Calculated properties

According to r2SCAN, AgAlAu$_{6}$Sr$_{2}$ (C2/m) has an Ag 4d orbital occupancy per atom of 9.9, an E$_{F}$-referenced center of mass of the occupied Ag 4d partial DOS of -4.85 eV, an Au 5d orbital occupancy per atom of 9.8, an E$_{F}$-referenced center of mass of the occupied Au 5d partial DOS of -4.71 eV, an Al 3p orbital occupancy per atom of 2.6 and an E$_{F}$-referenced center of mass of the occupied Al 3p partial DOS of -3.57 eV.
According to r2SCAN+rVV10, GeI$_{6}$SnTl$_{2}$ (P4mm) has a Ge 4s orbital occupancy per atom of 1.9, a band center ε_4s − E$_{VBM}$ of occupied Ge states of -7.69 eV, a Ge 4p orbital occupancy per atom of 2.0, an I 5p orbital occupancy per atom of 5.2 and a band center ε_5p − E$_{VBM}$ of occupied I states of -2.90 eV.
At the r2SCAN level, Co$_{2}$Fe$_{2}$GaInTi$_{2}$ (P$\bar{4}$m2) shows a Ga 4p orbital occupancy per atom of 2.8 and an E$_{F}$-referenced center of mass of the occupied Ga 4p partial DOS of -3.25 eV.
According to r2SCAN+rVV10, C$_{14}$H$_{18}$N$_{4}$O$_{2}$S$_{2}$Si (C2) has a N 2p orbital occupancy per atom of 3.8, a band center ε_2p − E$_{VBM}$ of occupied N states of -4.63 eV, a H 1s orbital occupancy per atom of 0.7, a band center ε_1s − E$_{VBM}$ of occupied H states of -5.34 eV, a Si 3p orbital occupancy per atom of 1.3 and a band center ε_3p − E$_{VBM}$ of occupied Si states of -7.59 eV.
According to r2SCAN, IrPdSb$_{4}$ (P2$_{1}$/c) has an Ir 5d orbital occupancy per atom of 8.2, an E$_{F}$-referenced center of mass of the occupied Ir 5d partial DOS of -2.69 eV, a Pd 4d orbital occupancy per atom of 9.2, an E$_{F}$-referenced center of mass of the occupied Pd 4d partial DOS of -3.46 eV, a Sb 5s orbital occupancy per atom of 1.7 and an E$_{F}$-referenced center of mass of the occupied Sb 5s partial DOS of -9.17 eV.
According to r2SCAN, Nb$_{2}$P$_{5}$ (Pnma) has a Nb 4d orbital occupancy per atom of 4.3, an E$_{F}$-referenced center of mass of the occupied Nb 4d partial DOS of -3.55 eV, a P 3p orbital occupancy per atom of 3.4 and an E$_{F}$-referenced center of mass of the occupied P 3p partial DOS of -4.56 eV.
At the r2SCAN level, CaFeZr2N4 (Cmcm) shows a Fe 3d orbital occupancy per atom of 6.2, an E$_{F}$-referenced center of mass of the occupied Fe 3d partial DOS of -3.96 eV, a Zr 4d orbital occupancy per atom of 2.2, an E$_{F}$-referenced center of mass of the occupied Zr 4d partial DOS of -4.15 eV, a N 2p orbital occupancy per atom of 4.3 and an E$_{F}$-referenced center of mass of the occupied N 2p partial DOS of -4.17 eV.
According to r2SCAN, Ge$_{3}$La$_{2}$ (Immm) has a La 5d orbital occupancy per atom of 2.1, an E$_{F}$-referenced center of mass of the occupied La 5d partial DOS of -2.17 eV, a La 4f orbital occupancy per atom of 0.2, an E$_{F}$-referenced center of mass of the occupied La 4f partial DOS of -1.49 eV, a Ge 4s orbital occupancy per atom of 1.4 and an E$_{F}$-referenced center of mass of the occupied Ge 4s partial DOS of -8.01 eV.
According to r2SCAN, Au$_{2}$Sn$_{4}$Y$_{3}$ (C2/m) has a Sn 5p orbital occupancy per atom of 3.0 and an E$_{F}$-referenced center of mass of the occupied Sn 5p partial DOS of -3.01 eV.
At the r2SCAN level, Cr$_{2}$Na$_{3}$S$_{6}$Zr (C2/m) shows a Cr 3d orbital occupancy per atom of 4.7, an E$_{F}$-referenced center of mass of the occupied Cr 3d partial DOS of -3.11 eV, a Zr 4d orbital occupancy per atom of 2.6, a S 3p orbital occupancy per atom of 4.9 and an E$_{F}$-referenced center of mass of the occupied S 3p partial DOS of -4.17 eV.
At the r2SCAN level, LaPt2GaGe (P4/nmm) shows a Ge 4p orbital occupancy per atom of 2.8 and an E$_{F}$-referenced center of mass of the occupied Ge 4p partial DOS of -3.89 eV.
According to r2SCAN, NbVNiRh (Pmmm) has a Rh 4d orbital occupancy per atom of 8.2 and an E$_{F}$-referenced center of mass of the occupied Rh 4d partial DOS of -3.35 eV.
At the r2SCAN+U level, Ge$_{2}$O$_{7}$PuYb (C2) shows an O 2p orbital occupancy per atom of 4.9 and an E$_{F}$-referenced center of mass of the occupied O 2p partial DOS of -4.49 eV.
According to r2SCAN, AgPd$_{4}$Te (P2$_{1}$/m) has a Te 5p orbital occupancy per atom of 3.9 and an E$_{F}$-referenced center of mass of the occupied Te 5p partial DOS of -4.86 eV.
According to r2SCAN+rVV10, CsRbGeCl4 (I4mm) has a Cs 5p orbital occupancy per atom of 6.0, a band center ε_5p − E$_{VBM}$ of occupied Cs states of -8.20 eV, a Rb 4p orbital occupancy per atom of 6.0, a band center ε_4p − E$_{VBM}$ of occupied Rb states of -10.98 eV, a Ge 4s orbital occupancy per atom of 1.9 and a band center ε_4s − E$_{VBM}$ of occupied Ge states of -6.68 eV.
According to r2SCAN, NaNpP$_{2}$Pd$_{2}$ (P$\bar{3}$m1) has a Np 6d orbital occupancy per atom of 2.3, a Np 5f orbital occupancy per atom of 4.1, an E$_{F}$-referenced center of mass of the occupied Np 5f partial DOS of -0.59 eV, a Pd 4d orbital occupancy per atom of 9.3, an E$_{F}$-referenced center of mass of the occupied Pd 4d partial DOS of -3.30 eV and a P 3p orbital occupancy per atom of 3.8.
At the r2SCAN level, CeMgPN (R-3m) shows a Ce 5d orbital occupancy per atom of 2.0, a band center ε_5d − E$_{VBM}$ of occupied Ce states of -2.83 eV, a Ce 4f orbital occupancy per atom of 1.0, a band center ε_4f − E$_{VBM}$ of occupied Ce states of -1.02 eV, a P 3p orbital occupancy per atom of 4.6 and a band center ε_3p − E$_{VBM}$ of occupied P states of -1.69 eV.
At the r2SCAN+rVV10 level, La$_{6}$Se$_{3}$Sn$_{2}$Te (C2/m) shows a Sn 5p orbital occupancy per atom of 3.0, an E$_{F}$-referenced center of mass of the occupied Sn 5p partial DOS of -1.28 eV, a Te 5s orbital occupancy per atom of 1.6, an E$_{F}$-referenced center of mass of the occupied Te 5s partial DOS of -11.99 eV, a Te 5p orbital occupancy per atom of 4.4 and an E$_{F}$-referenced center of mass of the occupied Te 5p partial DOS of -3.69 eV.
At the r2SCAN+U level, Ba$_{3}$Mo$_{2}$O$_{9}$Y (Cm) shows a Ba 5p orbital occupancy per atom of 5.9, a band center ε_5p − E$_{VBM}$ of occupied Ba states of -12.32 eV, an Y 4d orbital occupancy per atom of 1.3, a band center ε_4d − E$_{VBM}$ of occupied Y states of -3.89 eV, a Mo 4d orbital occupancy per atom of 3.6 and a band center ε_4d − E$_{VBM}$ of occupied Mo states of -4.38 eV.
At the r2SCAN level, ordered ZrSb$_{0.5}$As$_{0.5}$ (R3m) shows a Zr 4d orbital occupancy per atom of 3.1, an E$_{F}$-referenced center of mass of the occupied Zr 4d partial DOS of -2.72 eV, a Sb 5s orbital occupancy per atom of 1.5, an E$_{F}$-referenced center of mass of the occupied Sb 5s partial DOS of -9.80 eV, a Sb 5p orbital occupancy per atom of 3.6 and an E$_{F}$-referenced center of mass of the occupied Sb 5p partial DOS of -3.01 eV.
At the r2SCAN level, Br$_{2}$Ca$_{3}$O$_{4}$Te (Amm2) shows a Te 5s orbital occupancy per atom of 1.3, a band center ε_5s − E$_{VBM}$ of occupied Te states of -7.97 eV, a Te 5p orbital occupancy per atom of 1.9, a band center ε_5p − E$_{VBM}$ of occupied Te states of -3.89 eV, a Br 4p orbital occupancy per atom of 5.7 and a band center ε_4p − E$_{VBM}$ of occupied Br states of -1.83 eV.
At the r2SCAN+rVV10 level, C9H10BF3N3P (P21) shows a P 3p orbital occupancy per atom of 2.7, a band center ε_3p − E$_{VBM}$ of occupied P states of -2.10 eV, a N 2p orbital occupancy per atom of 3.0, a band center ε_2p − E$_{VBM}$ of occupied N states of -5.50 eV, a F 2p orbital occupancy per atom of 5.6 and a band center ε_2p − E$_{VBM}$ of occupied F states of -3.72 eV.
According to r2SCAN, Ge$_{2}$Rh$_{3}$V (Imma) has a V 3d orbital occupancy per atom of 3.8, an E$_{F}$-referenced center of mass of the occupied V 3d partial DOS of -1.62 eV, a Rh 4d orbital occupancy per atom of 8.4, an E$_{F}$-referenced center of mass of the occupied Rh 4d partial DOS of -3.09 eV, a Ge 4s orbital occupancy per atom of 1.4 and an E$_{F}$-referenced center of mass of the occupied Ge 4s partial DOS of -9.80 eV.
At the r2SCAN level, Au$_{2}$Pd$_{9}$Y (P4/mmm) shows an Y 4d orbital occupancy per atom of 1.9, an E$_{F}$-referenced center of mass of the occupied Y 4d partial DOS of -2.79 eV, a Pd 4d orbital occupancy per atom of 9.3, an E$_{F}$-referenced center of mass of the occupied Pd 4d partial DOS of -2.34 eV, an Au 5d orbital occupancy per atom of 9.7 and an E$_{F}$-referenced center of mass of the occupied Au 5d partial DOS of -4.00 eV.
At the r2SCAN level, Nb$_{4}$PtTi$_{4}$ (Fmmm) shows a Ti 3d orbital occupancy per atom of 2.8, an E$_{F}$-referenced center of mass of the occupied Ti 3d partial DOS of -1.40 eV, a Nb 4d orbital occupancy per atom of 4.4, an E$_{F}$-referenced center of mass of the occupied Nb 4d partial DOS of -1.76 eV, a Pt 5d orbital occupancy per atom of 8.8 and an E$_{F}$-referenced center of mass of the occupied Pt 5d partial DOS of -4.40 eV.
At the r2SCAN level, AmNbO$_{6}$Ra$_{2}$ (Fm$\bar{3}$m) shows an Am 6d orbital occupancy per atom of 1.3, a band center ε_6d − E$_{VBM}$ of occupied Am states of -4.79 eV, an Am 5f orbital occupancy per atom of 6.3, a band center ε_5f − E$_{VBM}$ of occupied Am states of -0.98 eV, a Nb 4d orbital occupancy per atom of 2.6 and a band center ε_4d − E$_{VBM}$ of occupied Nb states of -5.55 eV.
At the r2SCAN level, Be$_{3}$(AsO$_{4}$)$_{2}$·2H$_{2}$O (C2/c) shows an O 2p orbital occupancy per atom of 5.0 and a band center ε_2p − E$_{VBM}$ of occupied O states of -2.61 eV.
At the r2SCAN level, GSO (Gd$_{2}$O$_{5}$Si) shows an O 2p orbital occupancy per atom of 5.0 and a band center ε_2p − E$_{VBM}$ of occupied O states of -2.07 eV.
According to r2SCAN, CaZn$_{2}$ (P6/mmm) has a Zn 3d orbital occupancy per atom of 10 and an E$_{F}$-referenced center of mass of the occupied Zn 3d partial DOS of -7.32 eV.
According to r2SCAN+U, GeMoO$_{5}$Sr (C2/c) has an O 2p orbital occupancy per atom of 5.0 and a band center ε_2p − E$_{VBM}$ of occupied O states of -4.16 eV.
At the r2SCAN level, Fe2CrGe (F-43m) shows a Fe 3d orbital occupancy per atom of 6.8, an E$_{F}$-referenced center of mass of the occupied Fe 3d partial DOS of -2.91 eV, a Cr 3d orbital occupancy per atom of 5.2, an E$_{F}$-referenced center of mass of the occupied Cr 3d partial DOS of -2.82 eV, a Ge 4s orbital occupancy per atom of 1.4 and an E$_{F}$-referenced center of mass of the occupied Ge 4s partial DOS of -10.22 eV.
According to r2SCAN, Al$_{2}$In$_{2}$Y$_{3}$ (C2/m) has an Y 4d orbital occupancy per atom of 2.1, an E$_{F}$-referenced center of mass of the occupied Y 4d partial DOS of -1.68 eV, an In 5s orbital occupancy per atom of 1.1, an E$_{F}$-referenced center of mass of the occupied In 5s partial DOS of -5.74 eV, an In 5p orbital occupancy per atom of 2.3 and an E$_{F}$-referenced center of mass of the occupied In 5p partial DOS of -2.02 eV.